DFT results

With harmonic transition-state theory on optB88-vdW//rev-vdW-DF2, we obtain for the reaction Mo(cyclo[C(CH2)CHCHCHCHCH])(PhMe)* → Mo(PhMe)* + cyclo[C(CH2)CHCHCHCHCH]* on Mo(110) precovered with 9.1 O per nm² (surface cell area 1.75 nm²) (remark: the same calculation in rev-vdW-DF2 missed its lab check on clean surfaces' barriers; the saddle has no imaginary mode on a rigid slab; the saddle is mainly another motion than the bond's breaking) a log10 of the forward rate coefficient in s⁻¹ at 200 °C of 9.1, a log10 of the forward rate coefficient in s⁻¹ at 300 °C of 9.8, a log10 of the forward rate coefficient in s⁻¹ at 400 °C of 10.2 and a log10 of the reverse rate coefficient in s⁻¹ per surface site at 300 °C, for unit coverages of the reacting species of 2.7.
Calculations on Si₃H₈* → SiH₃SiH₂SiH₂* + H* on Si-terminated NiSi₂(111) with 15.6 Si/nm² preadsorbed (surface cell area 1.15 nm²) with harmonic transition-state theory on RPBE//rev-vdW-DF2 (remark: the reactant is unbound in this method, so this means little) yield a log10 of the forward rate coefficient in s⁻¹ at 200 °C of 3.0, a log10 of the forward rate coefficient in s⁻¹ at 300 °C of 4.5 and a log10 of the forward rate coefficient in s⁻¹ at 400 °C of 5.6.
Calculations on the reaction Ir(CH2CHCHCH2)(Cp)* → Ir(CH2CHCHCH2)* + (Cp)* on Ir(211) precovered with 1.6 (Cp) per nm² (surface cell area 1.82 nm²) with harmonic transition-state theory on optB88-vdW//rev-vdW-DF2 (remark: the same calculation in rev-vdW-DF2 missed its lab check on clean surfaces' barriers; the barrier may be too high, as the path starts above the reactants' lowest state; DFT didn't follow the whole path; may be too fast, as any rise to the separated fragments isn't counted) yield a log10 of the forward rate coefficient in s⁻¹ at 200 °C of -4.8, a log10 of the forward rate coefficient in s⁻¹ at 300 °C of -1.9, a log10 of the forward rate coefficient in s⁻¹ at 400 °C of 0.2 and a log10 of the unblocked reaction probability per gas-surface encounter at 300 °C (no blocking by the layer) of 0.0.
Calculations on the reaction Ru(dmbd)(CO)3* → Ru(CH3C(CH)C(CH2)CH3)(CO)3* + H* on Ru(0001) precovered with 3.8 NH per nm² (1.59 nm² cell, dmbd: 2,3-dimethylbutadiene) with harmonic transition-state theory on rev-vdW-DF2 (remark: this method missed its lab check on clean surfaces' barriers; a ligand is bound by another atom than usual; DFT didn't follow the whole path; may be too fast, as any rise to the separated fragments isn't counted) yield a log10 of the forward rate coefficient in s⁻¹ at 200 °C of 9.6, a log10 of the forward rate coefficient in s⁻¹ at 300 °C of 10.3 and a log10 of the forward rate coefficient in s⁻¹ at 400 °C of 10.9.
Calculations on the reaction Si2H6* → 2 SiH3* on Rh(111) precovered with 2.5 Me-amd per nm² (1.57 nm² cell, Me-amd: N,N'-dimethylacetamidinate) with harmonic transition-state theory on r2SCAN+rVV10//rev-vdW-DF2 (remark: the same calculation in rev-vdW-DF2 missed its lab check on clean surfaces' barriers; it may split as it lands; the path may rise further; only an estimate, as no saddle converged; the slab's lower magnetic state isn't used; further bonds break past the saddle) yield a log10 of the forward rate coefficient in s⁻¹ at 200 °C of 11.5, a log10 of the forward rate coefficient in s⁻¹ at 300 °C of 11.6 and a log10 of the forward rate coefficient in s⁻¹ at 400 °C of 11.6.
With harmonic transition-state theory on rev-vdW-DF2, we obtain for the reaction Mo(CH3NCH2)(N(CH3)2)* → Mo(N(CH3)2)* + CH3NCH2* on Mo/Si-terminated tetragonal MoSi2(110) (remark: this method missed its lab check on barriers; the saddle has no imaginary mode on a rigid slab; a much lower path may exist) a log10 of the forward rate coefficient in s⁻¹ at 200 °C of -2.7, a log10 of the forward rate coefficient in s⁻¹ at 300 °C of 0.1, a log10 of the forward rate coefficient in s⁻¹ at 400 °C of 2.1 and a log10 of the reverse rate coefficient in s⁻¹ per surface site at 300 °C, for unit coverages of the reacting species of 4.6.
Calculations on the reaction RuCp2* → Ru(cyclo[CCHCHCHCH])(Cp)* + H* on Al-terminated RuAl(100) precovered with 2.5 (Cp) per nm² (surface cell area 1.61 nm²) with harmonic transition-state theory on RPBE//rev-vdW-DF2 (remark: the saddle has no imaginary mode on a rigid slab; the barrier may be too low, as DFT didn't follow the whole path; DFT didn't follow the whole path; may be too fast, as any rise to the separated fragments isn't counted; the reactant is unbound in this method, so this means little) yield a log10 of the forward rate coefficient in s⁻¹ at 200 °C of -14.2, a log10 of the forward rate coefficient in s⁻¹ at 300 °C of -9.7 and a log10 of the forward rate coefficient in s⁻¹ at 400 °C of -6.6.
With harmonic transition-state theory on rev-vdW-DF2, we obtain for the reaction Ti(N(CH3)2)3(Cp)* → Ti(N(CH3)2)2(Cp)* + N(CH3)2* on Si-terminated C54-TiSi2(111) precovered with 2.8 (Cp) per nm² (surface cell area 1.82 nm²) (remark: this method missed its lab check on clean surfaces' barriers; may be too fast, as any rise to the separated fragments isn't counted) a log10 of the forward rate coefficient in s⁻¹ at 200 °C of -3.6, a log10 of the forward rate coefficient in s⁻¹ at 300 °C of -0.9, a log10 of the forward rate coefficient in s⁻¹ at 400 °C of 0.9 and a log10 of the unblocked reaction probability per gas-surface encounter at 300 °C (no blocking by the layer) of -13.5.
With harmonic transition-state theory on optB88-vdW//rev-vdW-DF2, we obtain for the reaction hfac* → CF3CCHC(CF3)O* + O* on Al/Cu-terminated θ-CuAl2(101) (hfac: hexafluoroacetylacetonate) (remark: the same calculation in rev-vdW-DF2 missed its lab check on barriers; the surface itself rearranges; further bonds break past the saddle) a log10 of the forward rate coefficient in s⁻¹ at 200 °C of 9.6, a log10 of the forward rate coefficient in s⁻¹ at 300 °C of 10.2 and a log10 of the forward rate coefficient in s⁻¹ at 400 °C of 10.6.
With harmonic transition-state theory on r2SCAN+rVV10//rev-vdW-DF2, we obtain for the reaction CH3C* → CH2C* + H* on Al-terminated NiAl(100) (remark: the same calculation in rev-vdW-DF2 missed its lab check on barriers) a log10 of the forward rate coefficient in s⁻¹ at 200 °C of -1.1, a log10 of the forward rate coefficient in s⁻¹ at 300 °C of 1.3, a log10 of the forward rate coefficient in s⁻¹ at 400 °C of 2.9 and a log10 of the reverse rate coefficient in s⁻¹ per surface site at 300 °C, for unit coverages of the reacting species of 0.4.
Calculations on the reaction SiH2I2* → SiH2I* + I* on Si-terminated CoSi2(111) precovered with 9.0 Cl per nm² (1.12 nm² cell) with harmonic transition-state theory on optB88-vdW//rev-vdW-DF2 (remark: the same calculation in rev-vdW-DF2 missed its lab check on clean surfaces' barriers; the surface itself rearranges; may include a further rebuilding of the surface; only an estimate, as no saddle converged) yield a log10 of the forward rate coefficient in s⁻¹ at 200 °C of -14.8, a log10 of the forward rate coefficient in s⁻¹ at 300 °C of -9.8, a log10 of the forward rate coefficient in s⁻¹ at 400 °C of -6.3 and a log10 of the unblocked reaction probability per gas-surface encounter at 300 °C (no blocking by the layer) of -22.4.
Calculations on *CH₃CH₂C → *CH₃CHC + *H on Mo₅Si₃(110) (Si-terminated) with harmonic transition-state theory on optB88-vdW//rev-vdW-DF2 (remark: the same calculation in rev-vdW-DF2 missed its lab check on barriers) yield a log10 of the forward rate coefficient in s⁻¹ at 200 °C of 7.7, a log10 of the forward rate coefficient in s⁻¹ at 300 °C of 8.5, a log10 of the forward rate coefficient in s⁻¹ at 400 °C of 9.1 and a log10 of the reverse rate coefficient in s⁻¹ per surface site at 300 °C, for unit coverages of the reacting species of 7.8.
Calculations on the reaction Si₂Cl₆* → SiCl₂SiCl₃* + Cl* on Si-terminated TaSi₂(101̄2) precovered with 2.6 N(CH₃)₂ per nm² (surface cell area 1.53 nm²) with harmonic transition-state theory on optB88-vdW//rev-vdW-DF2 (remark: the same calculation in rev-vdW-DF2 missed its lab check on clean surfaces' barriers; may be too fast, as any rise to the separated fragments isn't counted) yield a log10 of the forward rate coefficient in s⁻¹ at 200 °C of 1.1, a log10 of the forward rate coefficient in s⁻¹ at 300 °C of 3.2, a log10 of the forward rate coefficient in s⁻¹ at 400 °C of 4.6 and a log10 of the unblocked reaction probability per gas-surface encounter at 300 °C (no blocking by the layer) of -6.0.
Calculations on the SiH₂Cl₂* → SiH₂Cl* + Cl* step on Si-terminated t-WSi₂(112) at a N(CH₃)₂ precoverage of 4.0 nm⁻² (surface cell area 1.24 nm²) with harmonic transition-state theory on r2SCAN+rVV10//rev-vdW-DF2 (remark: the same calculation in rev-vdW-DF2 missed its lab check on clean surfaces' barriers; the barrier may be too high, as the path starts above the reactants' lowest state) yield a log10 of the forward rate coefficient in s⁻¹ at 200 °C of 0.5, a log10 of the forward rate coefficient in s⁻¹ at 300 °C of 2.4, a log10 of the forward rate coefficient in s⁻¹ at 400 °C of 3.8, a log10 of the reverse rate coefficient in s⁻¹ per surface site at 300 °C, for unit coverages of the reacting species of -3.6 and a log10 of the unblocked reaction probability per gas-surface encounter at 300 °C (no blocking by the layer) of -10.5.
With harmonic transition-state theory on rev-vdW-DF2, we obtain for Al(CH₃CH(CH₂)CH₃)2* + Ti(CH₃)Cl₃* → Al(CH₃CH(CH₂)CH₃)2Cl* + Ti(CH₃)Cl₂* on the Al-terminated Al₃Ti(110) surface (remark: this method missed its lab check on barriers; only an estimate, as no saddle converged) a log₁₀(k1/s⁻¹), forward step, per site with θ = 1 for each adsorbed reactant, T = 200 °C of 7.6, a log₁₀(k1/s⁻¹), forward step, per site with θ = 1 for each adsorbed reactant, T = 300 °C of 8.5, a log₁₀(k1/s⁻¹), forward step, per site with θ = 1 for each adsorbed reactant, T = 400 °C of 9.1 and a log10 of the reverse rate coefficient in s⁻¹ per surface site at 300 °C, for unit coverages of the reacting species of 11.1.
Calculations on the reaction RhCl(CO)2* → Rh(CO)2* + Cl* on Al/Rh-terminated RhAl(110) precovered with 5.9 Cl per nm² (1.01 nm² cell) with harmonic transition-state theory on rev-vdW-DF2 (remark: this method missed its lab check on clean surfaces' barriers; an adsorbed state may be short-lived; the saddle has no imaginary mode on a rigid slab; may be too fast, as any rise to the separated fragments isn't counted) yield a log10 of the forward rate coefficient in s⁻¹ at 200 °C of 12.7, a log10 of the forward rate coefficient in s⁻¹ at 300 °C of 12.6 and a log10 of the forward rate coefficient in s⁻¹ at 400 °C of 12.6.
Calculations on the reaction ZrCpCl3* + H* → ZrCl3* + CpH* on Al-terminated D023-ZrAl3(110) with harmonic transition-state theory on RPBE//rev-vdW-DF2 (remark: only an estimate, as no saddle converged) yield a log₁₀(k1/s⁻¹), forward step, per site with θ = 1 for each adsorbed reactant, T = 200 °C of -8.5, a log₁₀(k1/s⁻¹), forward step, per site with θ = 1 for each adsorbed reactant, T = 300 °C of -4.8, a log₁₀(k1/s⁻¹), forward step, per site with θ = 1 for each adsorbed reactant, T = 400 °C of -2.2 and a log10 of the reverse rate coefficient in s⁻¹ per surface site at 300 °C, for unit coverages of the reacting species of 0.0.
With harmonic transition-state theory on RPBE//rev-vdW-DF2, we obtain for [CH₃][N]1[Si]2[N]([CH₃])[C]12[CH₃]* → cyclo[C(CH₃)(NCH₃)N(CH₃)Si]* on nickel (111) (remark: further bonds break past the saddle) a log10 of the forward rate coefficient in s⁻¹ at 200 °C of -5.8, a log10 of the forward rate coefficient in s⁻¹ at 300 °C of -3.0 and a log10 of the forward rate coefficient in s⁻¹ at 400 °C of -1.0.
Calculations on the step NbI₅* + H* → NbI₄* + HI* on Si-terminated NbSi₂(101̄2) at a pre-existing H coverage of 9.8 per nm² (surface cell area 1.53 nm²) with harmonic transition-state theory on RPBE//rev-vdW-DF2 (remark: the surface itself rearranges; the layer rearranges into a higher form than its reference, and a lower one may exist; the barrier may be too high, as the path starts above the reactants' lowest state; may be too fast, as any rise to the separated fragments isn't counted) yield a log₁₀(k1/s⁻¹), forward step, per site with θ = 1 for each adsorbed reactant, T = 200 °C of -3.2, a log₁₀(k1/s⁻¹), forward step, per site with θ = 1 for each adsorbed reactant, T = 300 °C of -0.3 and a log₁₀(k1/s⁻¹), forward step, per site with θ = 1 for each adsorbed reactant, T = 400 °C of 1.8.
With harmonic transition-state theory on rev-vdW-DF2, we obtain for CH₃CH₂CH₂* → CH₃CH₂CH* + H* on Al/Cu-terminated η2-CuAl(001) (axes b < c < a) (remark: this method missed its lab check on barriers; the barrier may be too low, as DFT didn't follow the whole path) a log10 of the forward rate coefficient in s⁻¹ at 200 °C of -5.2, a log10 of the forward rate coefficient in s⁻¹ at 300 °C of -2.0, a log10 of the forward rate coefficient in s⁻¹ at 400 °C of 0.2 and a log10 of the reverse rate coefficient in s⁻¹ per surface site at 300 °C, for unit coverages of the reacting species of 1.8.
With harmonic transition-state theory on r2SCAN+rVV10//rev-vdW-DF2, we obtain for *AlHI₂ → *AlHI + *I on Ni₂Al₃(101̄1) (Al-terminated) (remark: the same calculation in rev-vdW-DF2 missed its lab check on barriers) a log10 of the forward rate coefficient in s⁻¹ at 200 °C of 10.0, a log10 of the forward rate coefficient in s⁻¹ at 300 °C of 10.4, a log10 of the forward rate coefficient in s⁻¹ at 400 °C of 10.7, a log10 of the reverse rate coefficient in s⁻¹ per surface site at 300 °C, for unit coverages of the reacting species of 8.4 and a base-10 logarithm of the reactive sticking coefficient at 300 °C of 0.0.
With harmonic transition-state theory on r2SCAN+rVV10//rev-vdW-DF2, we obtain for the reaction (Cp)* → cyclo[CCHCHCHCH]* + H* on Ni-terminated δ-Ni2Si(100) (axes b < a < c) precovered with 15.3 Si per nm² (surface cell area 1.05 nm²) (remark: the same calculation in rev-vdW-DF2 missed its lab check on clean surfaces' barriers; the surface itself rearranges; the barrier may be too high, as the path starts above the reactants' lowest state) a log10 of the forward rate coefficient in s⁻¹ at 200 °C of 1.0, a log10 of the forward rate coefficient in s⁻¹ at 300 °C of 3.3 and a log10 of the forward rate coefficient in s⁻¹ at 400 °C of 5.0.
With harmonic transition-state theory on RPBE//rev-vdW-DF2, we obtain for the reaction WH2Cp2* → WH2(cyclo[CCHCHCHCH])(Cp)* + H* on W(110) (remark: an adsorbate's ring lies on the surface, and has nearly left its metal; it probably has a faster way to split) a log10 of the forward rate coefficient in s⁻¹ at 200 °C of 6.3, a log10 of the forward rate coefficient in s⁻¹ at 300 °C of 7.6, a log10 of the forward rate coefficient in s⁻¹ at 400 °C of 8.5 and a log10 of the reverse rate coefficient in s⁻¹ per surface site at 300 °C, for unit coverages of the reacting species of -0.5.
Calculations on the reaction AlH(CH3)2* → Al(CH3)2* + H* on Al/Sc-terminated Al3Sc(111) precovered with 8.6 Br per nm² (1.16 nm² cell) with harmonic transition-state theory on RPBE//rev-vdW-DF2 (remark: the saddle has no imaginary mode on a rigid slab; the reactant is unbound in this method, so this means little) yield a log10 of the forward rate coefficient in s⁻¹ at 200 °C of 13.0, a log10 of the forward rate coefficient in s⁻¹ at 300 °C of 13.1 and a log10 of the forward rate coefficient in s⁻¹ at 400 °C of 13.1.